Computed values

When NiGa2Se4 in P-3m1 is calculated with hybrid DFT (HSE06), the theoretical band gap energy Eg of the free-standing monolayer is 1.77 eV.
We ran hybrid DFT (HSE06) on the (010) surface of BaRe2O8·H2O in P-1 (ending in half a plane of O2H4 over O, from the bulk band edges) and found that its ionization potential (IP) is 8.99 eV.
When Se vacancy in ScInSe2 in R3m (site 3a at 0 0 0.6) is calculated with r²SCAN+rVV10 with HSE06 band edges (remark: further charges may be stable), the (2+/+) CTL above the VBM is 0.39 eV, the (2+/+) CTL below the CBM is 0.01 eV, the (+/0) CTL above the VBM is 0.39 eV and the (+/0) CTL below the CBM is 0.00 eV.
We ran r²SCAN+rVV10 with HSE06 band edges on a thulium-for-calcium substitution (TmCa) in LiCaYBr6 in P-31c (remark: further charges may be stable) and found that its number of unpaired non-4f electrons (q = +1) is 0.00 and its number of unpaired non-4f electrons (q = 0) is 1.
We ran DFT (r2SCAN) on a random alloy of Ga0.636Al0.364As in F-43m and found that its formation energy per atom is -0.51 eV/atom.
When Sr on Sm's site in Sr2SmSbO6 in P21/c is calculated with r²SCAN with HSE06 band edges, the emission linewidth at 300 K for electron capture by the 0 charge state is 0.69 eV.
When the (001) face of tetragonal lanthanum oxyfluoride in P4/nmm (half a layer of F termination above La) is calculated with DFT (r2SCAN), the theoretical surface band gap is 4.77 eV.
We ran DFT (r2SCAN) on the (110) face of Ca5Ag3 in I4/mcm (half a layer of Ca2Ag2 termination above 2 Ca) and found that its azimuthally averaged tensile surface stress is 0.5 N/m.
We ran DFT (r2SCAN) on a neutral manganese vacancy defect (VMn) in La2MnRh3Ge4 in P-4m2 (Mn-rich) and found that its ΔEf without atomic relaxation is 1.63 eV and its net moment change is 3.3 Bohr magnetons.
When FeWTe2 in P3m1 is calculated with r²SCAN+rVV10, the interlayer d-spacing of the bulk is 6.92 Å and the distance of closest approach between atoms of different layers is 3.93 Å.
We ran DFT (r2SCAN) on the (110) face of YCo2RhSi2 in Imma (Si termination above Rh) and found that its work function is 4.78 eV.
We ran DFT (r2SCAN) on the dilute limit of Mn doping in LaRh2Ge2 in I4/mmm (remark: it replaces Rh) and found that its solution energy referenced to the solute chemical potential at saturation is 0.19 eV, its solute misfit volume is 0.9 Å³ per solute atom and its solute magnetic moment is 3.5 Bohr magnetons.
When a chlorine-for-oxygen substitution (ClO) in Na3SbO3 in I-43m is calculated with hybrid DFT (HSE06), the (+/0) CTL above the VBM is 1.96 eV, the (+/0) CTL below the CBM is 2.13 eV, the (0/-) CTL above the VBM is 3.00 eV and the (0/-) CTL below the CBM is 1.08 eV.
When the (100) face of V8Ru in I4/mmm (3 V termination above V2Ru) is calculated with DFT (r2SCAN), the azimuthally averaged tensile surface stress is 2.5 N/m.
We ran DFT (r2SCAN) on the (100) face of In3(PO4)2 in I-43d (0.5 In (out of 3 In) termination above half a layer of O, P, 2 O, 2.5 In (out of 3 In) and 2 O) and found that its shift of the outer In atoms toward the vacuum, relative to the slab midplane is 0.32 Å.
We ran r²SCAN+rVV10 on the (001) surface of Pb6O4(BO3)(NO3) in Pmmn (ending in 2 O over N, from the bulk band edges) and found that its E_vac − E_CBM is 3.43 eV.
When a fluorine-for-oxygen substitution complexed with a tantalum-for-hafnium substitution (FO–TaHf) in ordered Hf0.5Zr0.5O2 in Pc (an ordered alloy) is calculated with DFT (r2SCAN), the (2+/+) CTL above the VBM is 3.74 eV and the (+/2-) CTL above the VBM is 4.07 eV.
When the (110) face of L12 scandium trialuminide (ScAl termination above 2 Al and, on the other side, 2 Al termination above ScAl) is calculated with DFT (r2SCAN), the mean specific surface energy is 1.58 J m⁻² and the average tensile surface stress (τ11 + τ22)/2 is 1.4 N/m.
We ran r²SCAN with HSE06 band edges on interstitial Bi in Bi2Al4O9 in Pbam (remark: further charges may be stable) and found that its (3+/2+) CTL above the VBM is 2.35 eV, its (3+/2+) CTL below the CBM is 1.74 eV, its (2+/+) CTL above the VBM is 2.78 eV and its (2+/+) CTL below the CBM is 1.32 eV.
We ran hybrid DFT (HSE06) on a zinc-for-aluminum substitution complexed with a zirconium-for-aluminum substitution (ZnAl–ZrAl) in aluminum nitride (AlN) and found that its net magnetic moment of the defect with charge +1 is 1 Bohr magnetons, its net magnetic moment of the defect with charge 0 is 0 Bohr magnetons and its net magnetic moment of the defect with charge -1 is 1 Bohr magnetons.
We ran hybrid DFT (HSE06) on F on O's site in scheelite-type YVO4 in I41/a and found that its (+/0) CTL above the VBM is 2.45 eV and its (+/0) CTL below the CBM is 1.95 eV.
We ran r²SCAN+rVV10 with HSE06 band edges on S vacancy in MoSeS in P-3m1 (in the growth that favours it most) and found that its charge-state 0 formation energy (EF at the VB maximum) is 1.87 eV and its charge-state -1 formation energy (EF at the VB maximum) is 2.82 eV.
We ran hybrid DFT (HSE06) on a tellurium-for-arsenic substitution complexed with an arsenic vacancy defect (TeAs–VAs) in gallium arsenide (GaAs) (remark: Te_As–v_As can rearrange into a lower defect; v_As can rearrange into a lower defect) and found that its binding energy of the complex for (Te(As)-Vac(As))^2+ from Te(As)^+ + Vac(As)^+ (energy cost of separating the pair) is 0.10 eV.
When the (010) surface of La3ONSe2 in C2/m (ending in La3ONSe2 over La3ONSe2) is calculated with DFT (r2SCAN), the energy of occupied surface states above the valence band maximum is 0.41 eV and the azimuthally averaged tensile surface stress is 0.1 N/m.
We ran hybrid DFT (HSE06) on Mo on V's site in α-V2O5 in Pmmn (remark: further charges may be stable) and found that its photoluminescence linewidth at 300 K for recombination of a valence-band hole with the defect in charge state 0 is 0.66 eV.
We ran r²SCAN with HSE06 band edges on a gallium vacancy defect (VGa) in ordered In0.25Ga0.75N in P3m1 (site 1b at 1/3 2/3 0.26) and found that its (2-/3-) CTL above the VBM is 1.83 eV and its (2-/3-) CTL below the CBM is 0.02 eV.
We ran DFT (r2SCAN) on the (100) surface of NdNi4Cd in F-43m (ending in half a plane of Nd over 2 Ni) and found that its work function is 2.95 eV.
We ran r²SCAN with HSE06 band edges on a tantalum-on-gallium antisite (TaGa) in strontium gallium tantalate (Sr2GaTaO6) in I4/m (remark: further charges may be stable) and found that its unpaired electron number in the q = +2 state is 0.00, its unpaired electron number in the q = +1 state is 1, its unpaired electron number in the q = 0 state is 2 and its unpaired electron number in the q = -1 state is 3.
We ran r²SCAN+rVV10 with HSE06 band edges on a nitrogen-for-oxygen substitution (NO) in C8H6Cl2O4 in Pnma (site 8d at 0.1 0.1 0.12, in equilibrium with the phases into which the crystal would decompose) and found that its charge-state +1 formation energy (EF at the VB maximum) is 1.44 eV, its charge-state 0 formation energy (EF at the VB maximum) is 1.41 eV and its charge-state -1 formation energy (EF at the VB maximum) is 3.24 eV.
When the (110) face of BaZn2Si2O7 in Cmcm (2 O termination above Si, from the bulk band edges) is calculated with DFT (r2SCAN), the ionization potential (IP) is 7.12 eV.
We ran r²SCAN with HSE06 band edges on interstitial hydrogen (H(i)) in MgMoO4·H2O in P-1 and found that its unpaired electron number in the q = +1 state is 0.00, its unpaired electron number in the q = 0 state is 1 and its unpaired electron number in the q = -1 state is 0.00.
We ran DFT (r2SCAN) on the dilute limit of Cu doping in C14 NbMn2 (remark: it replaces Mn) and found that its solution energy referenced to the solute chemical potential at saturation is 0.37 eV and its solute misfit volume is -1.6 Å³ per solute atom.